Computed values

[r²SCAN on r²SCAN+rVV10 geometries] amorphous SiO2 after drying, with 1.4 free OH/nm² and exposed, strained Si centers, surface Si atom (bonded to 3 O, and to F of the adsorbate; 1.2 Å below the adsorbate-free surface's top heavy atom) beside reacted HfF4 (split into F2Hf (on O) and 2 × F (on Si)), at a coverage of 0.69/nm² (remark: one small patch, and a learned potential made the glass; the surface is metastable, as it has a lower form; other products may be lower): ground-state Bader charge of Si = 3.24 e, Si Bader charge (core-hole state, incl. hole charge) = 3.52 e
[r²SCAN on r²SCAN+rVV10 geometries] F/Si(100)-(2×1) (1 ML, one F per dimer atom), surface Si atom (bonded to F and 2 Si, and to F of the adsorbate; 1.4 Å below the adsorbate-free surface's top heavy atom; one of 2 alike) beside reacted F2 (split into 2 × F (on Si)), at a coverage of 0.85/nm² (remark: other products may be lower): ground-state Bader charge of Si = 1.61 e, Si Bader charge (core-hole state, incl. hole charge) = 0.92 e
[r²SCAN on r²SCAN+rVV10 geometries] (10-10) surface of β-Si3N4 with NH2 and NH coverages of 4.5 and 4.5 nm⁻², Si atom (in C3H9Si; bonded to 3 C, and to N of the surface) of the adsorbed product of the step N-H* + SiMe3(NMe2) → N-SiMe3* + HNMe2, at a coverage of 0.76/nm² (remark: the product may have lower forms): ground-state Bader charge of Si = 2.87 e, Si Bader charge (core-hole state, incl. hole charge) = 2.15 e, change in adsorbate Bader electron population from the ground state to the core-hole state (overestimates electron transfer) = 0.32